Relaxed structures from a DFT study of W substituting for Si at the coincidence interface of Si-terminated CoSi2(111) with two sheets of graphene

They can include metastable forms and reference structures, such as a clean host or a free molecule. Learned potentials proposed many of the starting structures, and made any amorphous part.

A periodic cell (C84Co36Si71W), relaxed in r2SCAN+rVV10 with the first 69 atoms held:
192
Lattice="5.6295 9.7506 0 -11.259 0 0 0 0 20.6422" pbc="T T T"
C -9.938 0.454 15.361
C -2.432 0.453 15.366
C -4.844 0.918 15.366
C -1.091 0.918 15.361
C -7.257 1.382 15.364
C -3.504 1.382 15.369
C -9.669 1.847 15.358
C -5.916 1.847 15.364
C -8.33 2.31 15.364
C -0.823 2.311 15.358
C -3.235 2.775 15.366
C 0.517 2.775 15.361
C -5.648 3.239 15.358
C -1.894 3.239 15.364
C -8.061 3.704 15.366
C -4.308 3.704 15.361
C -6.72 4.168 15.361
C 0.786 4.169 15.366
C -1.627 4.632 15.364
C 2.126 4.632 15.369
C -4.04 5.097 15.358
C -0.287 5.098 15.364
C -6.452 5.561 15.358
C -2.7 5.56 15.364
C -5.112 6.025 15.361
C 2.394 6.025 15.366
C -0.019 6.489 15.358
C 3.735 6.489 15.364
C -2.432 6.954 15.366
C 1.321 6.954 15.361
C -4.844 7.419 15.366
C -1.091 7.419 15.361
C -3.504 7.883 15.369
C 4.002 7.883 15.364
C -5.916 8.348 15.364
C 1.59 8.347 15.358
C -0.823 8.812 15.358
C 2.929 8.811 15.364
C -3.236 9.276 15.366
C 0.517 9.275 15.361
C -1.895 9.74 15.364
C 5.611 9.74 15.358
Si -9.134 0.296 18.769
Si -5.378 0.299 18.769
Si -1.629 0.3 18.769
Si -3.504 3.547 18.769
Si 0.252 3.55 18.769
Si -7.258 3.551 18.769
Si -5.378 6.8 18.769
Si -1.629 6.801 18.769
Si 2.125 6.797 18.769
Co -9.133 2.464 19.424
Co -5.382 2.466 19.424
Co -1.626 2.467 19.424
Co -7.255 5.717 19.424
Co -3.503 5.714 19.424
Co 0.248 5.716 19.424
Co -5.382 8.966 19.424
Co -1.626 8.968 19.424
Co 2.126 8.964 19.424
Si -7.257 1.382 20.189
Si -3.504 1.382 20.186
Si 0.249 1.382 20.189
Si -5.38 4.632 20.189
Si -1.627 4.632 20.189
Si 2.126 4.632 20.186
Si -3.504 7.883 20.186
Si 0.249 7.883 20.189
Si 4.002 7.883 20.189
Si -9.133 2.469 1.068
Si -5.388 2.469 1.068
Si -1.62 2.469 1.068
Si -7.259 5.715 1.067
Si -3.503 5.713 1.062
Si 0.252 5.714 1.067
Si -5.383 8.967 1.063
Si -1.625 8.967 1.063
Si 2.126 8.957 1.068
Co -3.504 1.381 1.822
Co -3.504 7.882 1.832
Co -7.263 1.381 1.857
Co 0.255 1.381 1.855
Co -5.383 4.636 1.855
Co -1.624 4.636 1.856
Co 2.126 4.633 1.855
Co 0.246 7.878 1.856
Co 4.005 7.877 1.856
Si -9.134 0.312 2.617
Si -5.374 0.302 2.568
Si -1.634 0.302 2.569
Si -3.504 3.54 2.568
Si -7.262 3.55 2.597
Si 0.254 3.55 2.598
Si -5.395 6.789 2.616
Si -1.615 6.79 2.616
Si 2.124 6.793 2.597
Si -3.508 7.877 4.023
Si -7.28 1.394 4.148
Si -3.508 1.376 4.115
Si 0.262 1.393 4.147
Si -5.409 4.632 4.147
Si -1.607 4.633 4.148
Si 0.251 7.854 4.147
Si 3.991 7.853 4.147
Si 2.12 4.626 4.159
Co -9.138 0.273 4.948
Co -5.364 0.306 4.866
Co -1.654 0.305 4.868
Co -7.267 3.545 4.918
Co -3.508 3.518 4.868
Co 0.249 3.545 4.918
Co -5.368 6.803 4.945
Co -1.649 6.803 4.947
Co 2.12 6.788 4.918
Si -3.51 5.558 5.615
Si -5.518 9.034 5.616
Si -1.499 9.036 5.616
Si -9.138 2.463 5.701
Si -5.385 2.46 5.657
Si -1.632 2.459 5.658
Si -7.265 5.708 5.7
Si 0.247 5.707 5.7
Si 2.121 8.96 5.657
W -3.508 7.877 6.549
Si -5.384 0.294 7.199
Si -1.632 0.292 7.2
Si -7.271 3.548 7.225
Si -3.507 3.543 7.199
Si 0.253 3.549 7.226
Si 2.122 6.782 7.225
Si -9.136 0.435 7.348
Si -5.512 6.723 7.343
Si -1.508 6.722 7.347
Co -5.377 2.455 7.932
Co -1.64 2.454 7.933
Co -3.51 5.693 7.94
Co -5.4 8.967 7.942
Co -1.615 8.969 7.943
Co 2.121 8.968 7.931
Co -9.139 2.49 8.023
Co -7.289 5.692 8.022
Co 0.272 5.694 8.023
Si -7.202 1.393 8.636
Si -3.51 1.375 8.579
Si 0.184 1.393 8.631
Si -5.373 4.566 8.63
Si -1.648 4.566 8.636
Si 0.29 7.918 8.631
Si 3.951 7.917 8.637
Si 2.12 4.625 8.702
C -6.183 0.438 11.991
C -2.431 0.438 12.002
C -8.597 0.903 11.984
C -4.843 0.902 12.001
C -7.256 1.367 11.99
C 0.25 1.367 12
C -9.668 1.831 12.003
C -2.163 1.832 12.004
C -4.576 2.295 12.004
C -0.823 2.296 12.008
C -6.988 2.761 12.006
C -3.235 2.76 12.002
C -5.648 3.223 12.008
C 1.859 3.224 12.015
C -8.06 3.689 12.014
C -0.554 3.687 12.006
C -2.968 4.152 11.991
C 0.786 4.152 12.014
C -5.38 4.617 12
C -1.627 4.617 11.99
C -7.792 5.082 12.015
C -4.039 5.081 11.984
C -6.453 5.546 12.003
C 1.053 5.545 12.015
C -1.358 6.011 11.984
C 2.394 6.01 12.014
C -3.771 6.474 11.962
C -0.018 6.473 12.003
C -6.184 6.938 11.984
C -2.431 6.939 11.961
C -4.844 7.402 11.961
C 2.661 7.403 12.006
C 0.25 7.867 11.999
C 4.002 7.867 11.99
C -2.163 8.332 11.961
C 1.591 8.332 12.008
C -4.576 8.796 11.961
C -0.823 8.796 11.984
C -3.236 9.26 11.961
C 4.271 9.261 11.991
C 1.859 9.724 12.004
C 5.611 9.724 11.984

A periodic cell (C84Co36Si72), relaxed in r2SCAN+rVV10 with the first 69 atoms held:
192
Lattice="5.6295 9.7506 0 -11.259 0 0 0 0 20.6422" pbc="T T T"
C -9.938 0.454 15.361
C -2.432 0.453 15.366
C -4.844 0.918 15.366
C -1.091 0.918 15.361
C -7.257 1.382 15.364
C -3.504 1.382 15.369
C -9.669 1.847 15.358
C -5.916 1.847 15.364
C -8.33 2.31 15.364
C -0.823 2.311 15.358
C -3.235 2.775 15.366
C 0.517 2.775 15.361
C -5.648 3.239 15.358
C -1.894 3.239 15.364
C -8.061 3.704 15.366
C -4.308 3.704 15.361
C -6.72 4.168 15.361
C 0.786 4.169 15.366
C -1.627 4.632 15.364
C 2.126 4.632 15.369
C -4.04 5.097 15.358
C -0.287 5.098 15.364
C -6.452 5.561 15.358
C -2.7 5.56 15.364
C -5.112 6.025 15.361
C 2.394 6.025 15.366
C -0.019 6.489 15.358
C 3.735 6.489 15.364
C -2.432 6.954 15.366
C 1.321 6.954 15.361
C -4.844 7.419 15.366
C -1.091 7.419 15.361
C -3.504 7.883 15.369
C 4.002 7.883 15.364
C -5.916 8.348 15.364
C 1.59 8.347 15.358
C -0.823 8.812 15.358
C 2.929 8.811 15.364
C -3.236 9.276 15.366
C 0.517 9.275 15.361
C -1.895 9.74 15.364
C 5.611 9.74 15.358
Si -9.134 0.296 18.769
Si -5.378 0.299 18.769
Si -1.629 0.3 18.769
Si -3.504 3.547 18.769
Si 0.252 3.55 18.769
Si -7.258 3.551 18.769
Si -5.378 6.8 18.769
Si -1.629 6.801 18.769
Si 2.125 6.797 18.769
Co -9.133 2.464 19.424
Co -5.382 2.466 19.424
Co -1.626 2.467 19.424
Co -7.255 5.717 19.424
Co -3.503 5.714 19.424
Co 0.248 5.716 19.424
Co -5.382 8.966 19.424
Co -1.626 8.968 19.424
Co 2.126 8.964 19.424
Si -7.257 1.382 20.189
Si -3.504 1.382 20.186
Si 0.249 1.382 20.189
Si -5.38 4.632 20.189
Si -1.627 4.632 20.189
Si 2.126 4.632 20.186
Si -3.504 7.883 20.186
Si 0.249 7.883 20.189
Si 4.002 7.883 20.189
Si -9.134 2.463 1.068
Si -5.382 2.464 1.068
Si -1.628 2.464 1.068
Si -7.258 5.714 1.068
Si -3.505 5.713 1.068
Si 0.248 5.714 1.068
Si -5.382 8.964 1.068
Si -1.628 8.964 1.068
Si 2.124 8.964 1.068
Co -7.257 1.381 1.845
Co -3.504 1.381 1.843
Co 0.249 1.381 1.845
Co -5.381 4.631 1.845
Co -1.628 4.631 1.845
Co 2.125 4.631 1.843
Co -3.504 7.881 1.843
Co 0.249 7.881 1.845
Co 4.002 7.881 1.845
Si -9.134 0.297 2.577
Si -5.381 0.297 2.577
Si -1.628 0.297 2.577
Si -7.257 3.548 2.577
Si -3.504 3.547 2.577
Si 0.249 3.547 2.577
Si -5.381 6.798 2.577
Si -1.628 6.798 2.577
Si 2.125 6.797 2.577
Si -7.27 1.368 4.146
Si -3.517 1.368 4.145
Si 0.236 1.368 4.146
Si -5.394 4.618 4.146
Si -1.64 4.618 4.146
Si 2.113 4.619 4.145
Si -3.517 7.869 4.145
Si 0.236 7.869 4.146
Si 3.989 7.869 4.146
Co -9.146 0.285 4.879
Co -5.394 0.285 4.879
Co -1.641 0.285 4.879
Co -7.27 3.535 4.879
Co -3.517 3.535 4.879
Co 0.236 3.535 4.879
Co -5.394 6.785 4.879
Co -1.641 6.785 4.879
Co 2.113 6.785 4.879
Si -9.146 2.452 5.652
Si -5.393 2.452 5.652
Si -1.64 2.452 5.652
Si -7.269 5.702 5.652
Si -3.517 5.702 5.652
Si 0.237 5.702 5.652
Si -5.393 8.953 5.652
Si -1.64 8.952 5.652
Si 2.113 8.952 5.652
Si -9.146 0.284 7.18
Si -5.394 0.284 7.181
Si -1.641 0.283 7.181
Si -7.27 3.533 7.181
Si -3.517 3.534 7.18
Si 0.235 3.534 7.18
Si -5.394 6.784 7.18
Si -1.641 6.783 7.181
Si 2.113 6.784 7.18
Co -9.148 2.449 7.935
Co -5.394 2.45 7.936
Co -1.641 2.449 7.936
Co -7.27 5.7 7.936
Co -3.518 5.699 7.935
Co 0.235 5.7 7.936
Co -1.641 8.95 7.936
Co 2.112 8.949 7.935
Co -5.394 8.95 7.936
Si -7.271 1.366 8.591
Si -3.518 1.366 8.583
Si 0.235 1.366 8.585
Si -5.394 4.616 8.585
Si -1.642 4.616 8.591
Si 2.112 4.616 8.583
Si -3.518 7.866 8.583
Si 0.235 7.866 8.585
Si 3.988 7.867 8.591
C -3.816 0.012 12.001
C -0.064 0.012 12.003
C -6.229 0.476 11.998
C -2.476 0.477 11.999
C -8.642 0.941 11.998
C -4.889 0.94 11.999
C -7.301 1.405 11.993
C 0.205 1.405 12.004
C -9.714 1.87 12.003
C -2.208 1.87 12.001
C -4.621 2.334 12.001
C -0.868 2.334 12.004
C -7.033 2.799 11.998
C -3.281 2.798 11.999
C -5.693 3.262 12.003
C 1.814 3.262 12.001
C -8.105 3.727 11.999
C -0.599 3.726 11.998
C -3.013 4.191 11.998
C 0.741 4.191 11.999
C -5.425 4.655 12.004
C -1.672 4.655 11.993
C -7.837 5.12 12.001
C -4.084 5.12 12.003
C -6.498 5.584 12.004
C 1.008 5.584 12.001
C -1.403 6.049 11.998
C 2.349 6.048 11.999
C -3.816 6.512 12.001
C -0.063 6.512 12.003
C -6.229 6.976 11.998
C -2.476 6.977 11.999
C -4.889 7.441 11.999
C 2.617 7.441 11.998
C 0.205 7.906 12.004
C 3.958 7.905 11.993
C -2.208 8.37 12.001
C 1.546 8.37 12.003
C -4.621 8.834 12.001
C -0.868 8.834 12.004
C -3.281 9.299 11.999
C 4.226 9.299 11.998

A slab (C84Co36Si71W), relaxed in r2SCAN+rVV10 with the first 69 atoms held:
192
Lattice="5.6295 9.7506 0 -11.259 0 0 0 0 30.24" pbc="T T F"
C -9.938 0.454 9.83
C -2.432 0.453 9.834
C -4.844 0.918 9.834
C -1.091 0.918 9.83
C -7.257 1.382 9.833
C -3.504 1.382 9.837
C -9.669 1.847 9.827
C -5.916 1.847 9.832
C -8.33 2.31 9.832
C -0.823 2.311 9.827
C -3.235 2.775 9.834
C 0.517 2.775 9.83
C -5.648 3.239 9.827
C -1.894 3.239 9.832
C -8.061 3.704 9.834
C -4.308 3.704 9.83
C -6.72 4.168 9.83
C 0.786 4.169 9.834
C -1.627 4.632 9.833
C 2.126 4.632 9.837
C -4.04 5.097 9.827
C -0.287 5.098 9.832
C -6.452 5.561 9.827
C -2.7 5.56 9.832
C -5.112 6.025 9.83
C 2.394 6.025 9.834
C -0.019 6.489 9.827
C 3.735 6.489 9.832
C -2.432 6.954 9.834
C 1.321 6.954 9.83
C -4.844 7.419 9.834
C -1.091 7.419 9.83
C -3.504 7.883 9.837
C 4.002 7.883 9.833
C -5.916 8.348 9.832
C 1.59 8.347 9.827
C -0.823 8.812 9.827
C 2.929 8.811 9.832
C -3.236 9.276 9.834
C 0.517 9.275 9.83
C -1.895 9.74 9.832
C 5.611 9.74 9.827
Si -9.134 0.296 13.237
Si -5.378 0.299 13.237
Si -1.629 0.3 13.237
Si -3.504 3.547 13.237
Si 0.252 3.55 13.237
Si -7.258 3.551 13.237
Si -5.378 6.8 13.237
Si -1.629 6.801 13.237
Si 2.125 6.797 13.237
Co -9.133 2.464 13.892
Co -5.382 2.466 13.892
Co -1.626 2.467 13.892
Co -7.255 5.717 13.892
Co -3.503 5.714 13.892
Co 0.248 5.716 13.892
Co -5.382 8.966 13.892
Co -1.626 8.968 13.892
Co 2.126 8.964 13.892
Si -7.257 1.382 14.658
Si -3.504 1.382 14.655
Si 0.249 1.382 14.657
Si -5.38 4.632 14.657
Si -1.627 4.632 14.658
Si 2.126 4.632 14.655
Si -3.504 7.883 14.655
Si 0.249 7.883 14.657
Si 4.002 7.883 14.658
C -6.336 0.398 6.453
C -2.583 0.398 6.454
C -8.749 0.862 6.454
C -4.996 0.862 6.453
C -7.408 1.326 6.454
C 0.098 1.326 6.454
C -9.821 1.791 6.454
C -2.315 1.791 6.454
C -4.728 2.255 6.453
C -0.975 2.255 6.454
C -7.14 2.719 6.453
C -3.387 2.719 6.453
C -5.8 3.183 6.453
C 1.706 3.183 6.454
C -8.213 3.648 6.453
C -0.706 3.648 6.453
C -3.119 4.112 6.453
C 0.634 4.112 6.454
C -5.532 4.576 6.453
C -1.779 4.576 6.453
C -7.944 5.041 6.453
C -4.191 5.041 6.453
C -6.604 5.505 6.453
C 0.902 5.505 6.453
C -1.511 5.969 6.453
C 2.242 5.969 6.453
C -3.923 6.434 6.453
C -0.17 6.434 6.453
C -6.336 6.898 6.453
C -2.583 6.898 6.453
C -4.996 7.362 6.454
C 2.51 7.362 6.453
C 0.098 7.827 6.453
C 3.851 7.827 6.454
C -2.315 8.291 6.453
C 1.438 8.291 6.453
C -4.728 8.755 6.454
C -0.975 8.755 6.453
C -3.387 9.219 6.454
C 4.119 9.22 6.454
C 1.706 9.684 6.453
C 5.459 9.684 6.454
Si -9.139 2.466 16.177
Si -5.377 2.467 16.176
Si -1.627 2.465 16.183
Si -7.258 5.714 16.177
Si -3.504 5.711 16.177
Si 0.247 5.711 16.176
Si -5.385 8.967 16.177
Si -1.628 8.965 16.181
Si 2.129 8.967 16.177
Co -7.258 1.388 16.958
Co -3.504 1.381 16.956
Co 0.248 1.38 16.959
Co -5.385 4.633 16.953
Co -1.629 4.632 16.959
Co 2.127 4.633 16.952
Co -3.508 7.879 16.956
Co 0.254 7.879 16.958
Co 4.002 7.876 16.954
Si -9.129 0.295 17.69
Si -5.386 0.295 17.689
Si -1.629 0.289 17.714
Si -7.259 3.545 17.698
Si -3.512 3.55 17.714
Si 0.254 3.551 17.714
Si -5.378 6.799 17.699
Si -1.627 6.805 17.689
Si 2.122 6.8 17.698
Si -3.524 1.365 19.246
Si 0.252 1.366 19.248
Si -1.637 4.636 19.249
Si -7.266 1.372 19.261
Si -5.396 4.627 19.255
Si 2.122 4.626 19.254
Si -3.514 7.873 19.259
Si 0.239 7.872 19.261
Si 3.993 7.865 19.255
Co -9.141 0.288 19.993
Co -5.39 0.288 19.992
Co -1.636 0.28 20.029
Co -7.266 3.539 20
Co -3.521 3.543 20.03
Co 0.246 3.543 20.029
Co -5.389 6.79 20
Co -1.637 6.791 19.993
Co 2.116 6.789 20
Si -9.132 2.455 20.781
Si -5.4 2.455 20.781
Si -7.266 5.706 20.775
Si -3.517 5.715 20.782
Si 0.245 5.715 20.781
Si -5.383 8.947 20.782
Si 2.111 8.947 20.782
Si -1.636 8.957 20.774
W -1.638 2.454 20.853
Si -9.153 0.293 22.296
Si -5.38 0.294 22.294
Si -7.266 3.539 22.305
Si -5.391 6.787 22.305
Si -1.637 6.777 22.296
Si 2.117 6.788 22.306
Si -1.637 0.252 22.363
Si -3.544 3.557 22.363
Si 0.271 3.555 22.361
Co -9.132 2.451 23.071
Co -5.401 2.452 23.07
Co -7.267 5.704 23.056
Co -3.518 5.715 23.072
Co 0.243 5.713 23.071
Co -5.384 8.945 23.072
Co 2.108 8.946 23.072
Co -1.637 8.954 23.058
Co -1.637 2.454 23.167
Si -7.267 1.36 23.724
Si -5.398 4.625 23.735
Si 2.123 4.624 23.735
Si -3.505 7.877 23.724
Si 0.23 7.875 23.723
Si 3.99 7.862 23.735
Si -3.534 1.359 23.77
Si 0.259 1.358 23.769
Si -1.638 4.644 23.769

A slab (C84Co36Si71W), relaxed in r2SCAN+rVV10 with the first 69 atoms held:
192
Lattice="5.6295 9.7506 0 -11.259 0 0 0 0 30.24" pbc="T T F"
C -9.938 0.454 9.83
C -2.432 0.453 9.834
C -4.844 0.918 9.834
C -1.091 0.918 9.83
C -7.257 1.382 9.833
C -3.504 1.382 9.837
C -9.669 1.847 9.827
C -5.916 1.847 9.832
C -8.33 2.31 9.832
C -0.823 2.311 9.827
C -3.235 2.775 9.834
C 0.517 2.775 9.83
C -5.648 3.239 9.827
C -1.894 3.239 9.832
C -8.061 3.704 9.834
C -4.308 3.704 9.83
C -6.72 4.168 9.83
C 0.786 4.169 9.834
C -1.627 4.632 9.833
C 2.126 4.632 9.837
C -4.04 5.097 9.827
C -0.287 5.098 9.832
C -6.452 5.561 9.827
C -2.7 5.56 9.832
C -5.112 6.025 9.83
C 2.394 6.025 9.834
C -0.019 6.489 9.827
C 3.735 6.489 9.832
C -2.432 6.954 9.834
C 1.321 6.954 9.83
C -4.844 7.419 9.834
C -1.091 7.419 9.83
C -3.504 7.883 9.837
C 4.002 7.883 9.833
C -5.916 8.348 9.832
C 1.59 8.347 9.827
C -0.823 8.812 9.827
C 2.929 8.811 9.832
C -3.236 9.276 9.834
C 0.517 9.275 9.83
C -1.895 9.74 9.832
C 5.611 9.74 9.827
Si -9.134 0.296 13.237
Si -5.378 0.299 13.237
Si -1.629 0.3 13.237
Si -3.504 3.547 13.237
Si 0.252 3.55 13.237
Si -7.258 3.551 13.237
Si -5.378 6.8 13.237
Si -1.629 6.801 13.237
Si 2.125 6.797 13.237
Co -9.133 2.464 13.892
Co -5.382 2.466 13.892
Co -1.626 2.467 13.892
Co -7.255 5.717 13.892
Co -3.503 5.714 13.892
Co 0.248 5.716 13.892
Co -5.382 8.966 13.892
Co -1.626 8.968 13.892
Co 2.126 8.964 13.892
Si -7.257 1.382 14.658
Si -3.504 1.382 14.655
Si 0.249 1.382 14.657
Si -5.38 4.632 14.657
Si -1.627 4.632 14.658
Si 2.126 4.632 14.655
Si -3.504 7.883 14.655
Si 0.249 7.883 14.657
Si 4.002 7.883 14.658
C -6.244 0.427 6.46
C -2.491 0.427 6.46
C -8.656 0.891 6.46
C -4.903 0.891 6.46
C -7.316 1.355 6.46
C 0.19 1.355 6.46
C -9.729 1.82 6.46
C -2.223 1.82 6.46
C -4.635 2.284 6.46
C -0.882 2.284 6.46
C -7.048 2.748 6.46
C -3.295 2.748 6.46
C -5.708 3.213 6.46
C 1.799 3.213 6.46
C -8.12 3.677 6.46
C -0.614 3.677 6.46
C -3.027 4.141 6.46
C 0.726 4.141 6.46
C -5.439 4.606 6.46
C -1.687 4.606 6.46
C -7.852 5.07 6.46
C -4.099 5.07 6.46
C -6.512 5.534 6.46
C 0.994 5.534 6.46
C -1.418 5.999 6.46
C 2.335 5.998 6.46
C -3.831 6.463 6.46
C -0.078 6.463 6.46
C -6.244 6.927 6.46
C -2.491 6.927 6.46
C -4.903 7.391 6.46
C 2.603 7.391 6.46
C 0.19 7.856 6.46
C 3.943 7.856 6.46
C -2.223 8.32 6.46
C 1.53 8.32 6.46
C -4.635 8.784 6.46
C -0.882 8.784 6.46
C -3.295 9.249 6.46
C 4.211 9.249 6.46
C 1.799 9.713 6.46
C 5.551 9.713 6.46
Si -9.135 2.466 16.179
Si -5.378 2.466 16.181
Si -1.631 2.466 16.182
Si -7.256 5.714 16.178
Si -3.505 5.711 16.181
Si 0.245 5.713 16.179
Si -5.384 8.964 16.179
Si -1.627 8.964 16.179
Si 2.124 8.966 16.178
Co -7.256 1.382 16.953
Co -3.505 1.382 16.951
Co 0.247 1.382 16.953
Co -5.38 4.63 16.953
Co -1.631 4.63 16.954
Co 2.125 4.631 16.952
Co -3.505 7.881 16.951
Co 0.247 7.881 16.954
Co 4.001 7.881 16.955
Si -9.134 0.298 17.687
Si -5.382 0.298 17.691
Si -1.628 0.299 17.692
Si -7.258 3.547 17.691
Si -3.506 3.546 17.729
Si 0.248 3.548 17.692
Si -5.38 6.797 17.692
Si -1.63 6.798 17.692
Si 2.124 6.797 17.686
Si -3.513 1.38 19.249
Si -7.267 1.374 19.253
Si 0.239 1.372 19.253
Si -5.384 4.62 19.25
Si -1.643 4.621 19.251
Si 2.115 4.622 19.255
Si -3.514 7.875 19.252
Si 0.238 7.874 19.257
Si 3.993 7.874 19.257
Co -9.143 0.29 19.986
Co -5.39 0.292 19.993
Co -1.638 0.292 19.995
Co -7.265 3.54 19.993
Co 0.238 3.54 19.994
Co -5.388 6.789 19.995
Co -1.639 6.789 19.995
Co 2.115 6.789 19.984
Co -3.513 3.541 20.057
Si -1.624 2.449 20.78
Si -9.143 2.457 20.766
Si -5.403 2.45 20.779
Si -7.264 5.706 20.777
Si -3.513 5.722 20.781
Si 0.237 5.705 20.777
Si -5.39 8.958 20.766
Si -1.636 8.958 20.766
Si 2.116 8.96 20.776
Si -9.145 0.289 22.281
Si -5.395 0.282 22.293
Si -1.634 0.281 22.294
Si -7.276 3.54 22.293
Si 0.247 3.54 22.293
Si -5.395 6.797 22.294
Si -1.634 6.797 22.294
Si 2.115 6.79 22.278
W -3.513 3.54 22.442
Co -5.436 2.43 23.085
Co -1.592 2.429 23.087
Co -9.144 2.46 23.061
Co -7.283 5.715 23.064
Co 0.254 5.715 23.064
Co -3.515 5.759 23.089
Co 2.115 8.939 23.064
Co -5.395 8.954 23.063
Co -1.635 8.954 23.062
Si -7.326 1.338 23.746
Si -3.515 1.292 23.746
Si 0.3 1.338 23.748
Si 2.115 4.612 23.712
Si -5.461 4.664 23.746
Si -1.567 4.664 23.748
Si 0.229 7.879 23.711
Si 3.999 7.878 23.712
Si -3.514 7.943 23.75

A slab (C84Co36Si71W), relaxed in r2SCAN+rVV10 with the first 69 atoms held:
192
Lattice="5.6295 9.7506 0 -11.259 0 0 0 0 30.24" pbc="T T F"
C -9.938 0.454 9.83
C -2.432 0.453 9.834
C -4.844 0.918 9.834
C -1.091 0.918 9.83
C -7.257 1.382 9.833
C -3.504 1.382 9.837
C -9.669 1.847 9.827
C -5.916 1.847 9.832
C -8.33 2.31 9.832
C -0.823 2.311 9.827
C -3.235 2.775 9.834
C 0.517 2.775 9.83
C -5.648 3.239 9.827
C -1.894 3.239 9.832
C -8.061 3.704 9.834
C -4.308 3.704 9.83
C -6.72 4.168 9.83
C 0.786 4.169 9.834
C -1.627 4.632 9.833
C 2.126 4.632 9.837
C -4.04 5.097 9.827
C -0.287 5.098 9.832
C -6.452 5.561 9.827
C -2.7 5.56 9.832
C -5.112 6.025 9.83
C 2.394 6.025 9.834
C -0.019 6.489 9.827
C 3.735 6.489 9.832
C -2.432 6.954 9.834
C 1.321 6.954 9.83
C -4.844 7.419 9.834
C -1.091 7.419 9.83
C -3.504 7.883 9.837
C 4.002 7.883 9.833
C -5.916 8.348 9.832
C 1.59 8.347 9.827
C -0.823 8.812 9.827
C 2.929 8.811 9.832
C -3.236 9.276 9.834
C 0.517 9.275 9.83
C -1.895 9.74 9.832
C 5.611 9.74 9.827
Si -9.134 0.296 13.237
Si -5.378 0.299 13.237
Si -1.629 0.3 13.237
Si -3.504 3.547 13.237
Si 0.252 3.55 13.237
Si -7.258 3.551 13.237
Si -5.378 6.8 13.237
Si -1.629 6.801 13.237
Si 2.125 6.797 13.237
Co -9.133 2.464 13.892
Co -5.382 2.466 13.892
Co -1.626 2.467 13.892
Co -7.255 5.717 13.892
Co -3.503 5.714 13.892
Co 0.248 5.716 13.892
Co -5.382 8.966 13.892
Co -1.626 8.968 13.892
Co 2.126 8.964 13.892
Si -7.257 1.382 14.658
Si -3.504 1.382 14.655
Si 0.249 1.382 14.657
Si -5.38 4.632 14.657
Si -1.627 4.632 14.658
Si 2.126 4.632 14.655
Si -3.504 7.883 14.655
Si 0.249 7.883 14.657
Si 4.002 7.883 14.658
C -6.129 0.413 6.459
C -2.376 0.413 6.459
C -8.542 0.877 6.459
C -4.789 0.877 6.459
C -7.201 1.341 6.459
C 0.305 1.341 6.458
C -9.614 1.805 6.459
C -2.108 1.805 6.458
C -4.521 2.27 6.458
C -0.768 2.27 6.458
C -6.933 2.734 6.458
C -3.18 2.734 6.459
C -9.346 3.199 6.458
C -5.593 3.198 6.458
C -8.006 3.663 6.459
C -0.499 3.663 6.459
C -2.912 4.127 6.459
C 0.841 4.127 6.459
C -5.325 4.591 6.458
C -1.572 4.591 6.459
C -7.737 5.056 6.458
C -3.984 5.056 6.458
C -6.397 5.52 6.458
C 1.109 5.52 6.458
C -1.304 5.984 6.459
C 2.449 5.984 6.459
C -3.716 6.449 6.458
C 0.037 6.449 6.458
C -6.129 6.913 6.458
C -2.376 6.913 6.459
C -4.789 7.377 6.459
C 2.717 7.377 6.459
C 0.305 7.842 6.458
C 4.058 7.841 6.459
C -2.108 8.306 6.458
C 1.645 8.306 6.459
C -4.52 8.77 6.458
C -0.768 8.77 6.459
C -3.18 9.234 6.459
C 4.326 9.235 6.459
C -5.593 9.699 6.458
C 1.913 9.699 6.458
Si -9.135 2.464 16.178
Si -5.38 2.463 16.173
Si -1.624 2.464 16.178
Si -7.259 5.717 16.173
Si -3.501 5.717 16.173
Si 0.249 5.707 16.178
Si -5.38 8.97 16.178
Si -1.634 8.97 16.178
Si 2.133 8.969 16.178
Co -5.38 4.632 16.943
Co 0.25 7.881 16.933
Co -7.259 1.386 16.965
Co -3.5 1.386 16.964
Co 0.25 1.382 16.968
Co -1.63 4.627 16.966
Co 2.128 4.627 16.964
Co -3.509 7.882 16.964
Co 4.009 7.882 16.965
Si -9.138 0.3 17.709
Si -5.38 0.291 17.678
Si -1.622 0.3 17.71
Si -7.272 3.539 17.724
Si -3.49 3.54 17.725
Si 0.249 3.543 17.709
Si -5.38 6.813 17.726
Si -1.621 6.802 17.678
Si 2.12 6.802 17.678
Si -5.384 4.627 19.133
Si 0.246 7.877 19.225
Si -7.285 1.381 19.256
Si -3.483 1.382 19.256
Si 0.245 1.376 19.27
Si -1.624 4.603 19.257
Si 2.114 4.603 19.255
Si -3.526 7.895 19.256
Si 4.015 7.894 19.257
Co -9.142 0.295 20.03
Co -5.383 0.266 19.976
Co -1.627 0.295 20.031
Co 0.244 3.538 20.031
Co -1.609 6.807 19.975
Co 2.099 6.806 19.977
Co -7.246 3.552 20.053
Co -3.523 3.552 20.054
Co -5.384 6.775 20.055
Si -5.386 2.308 20.72
Si -7.394 5.784 20.722
Si -3.375 5.786 20.722
Si -9.142 2.458 20.813
Si -1.628 2.456 20.814
Si 0.245 5.71 20.768
Si -5.384 8.964 20.814
Si -1.631 8.96 20.768
Si 2.121 8.959 20.769
W -5.384 4.627 21.655
Si -9.147 0.299 22.337
Si -5.384 0.292 22.307
Si -1.621 0.299 22.338
Si 0.245 3.531 22.337
Si -1.629 6.795 22.306
Si 2.121 6.794 22.307
Si -7.389 3.471 22.448
Si -3.381 3.472 22.451
Si -5.383 6.938 22.452
Co -5.386 2.441 23.041
Co -7.278 5.718 23.044
Co -3.489 5.72 23.044
Co 0.245 5.718 23.042
Co -1.624 8.956 23.043
Co 2.114 8.955 23.044
Co -9.167 2.443 23.138
Co -1.604 2.443 23.139
Co -5.384 8.991 23.139
Si -7.247 1.316 23.746
Si -3.526 1.317 23.746
Si -1.587 4.669 23.747
Si 2.076 4.668 23.747
Si -3.448 7.892 23.746
Si 0.243 7.876 23.693
Si 3.938 7.892 23.747
Si 0.244 1.374 23.833
